First-principles data

BEEF-vdW, on RPBE's structures run on kagome iron germanide, (0001) facet finished: adsorption energy of H by BEEF-vdW = -0.54 eV, adsorption energy of N by BEEF-vdW = 0.17 eV, adsorption energy of H less that of N by BEEF-vdW = -0.70 eV
BEEF-vdW, on RPBE's structures run on Ti5VC3 in C2/m, no. 12, (001) facet, slab: large finished: adsorption energy of H by BEEF-vdW = -1.25 eV